Simulation summary

crystal  space group  method  calculated direct band gap [eV]
ordered WS₁.₅Se₀.₅  Cm  HSE06@PBE  2.046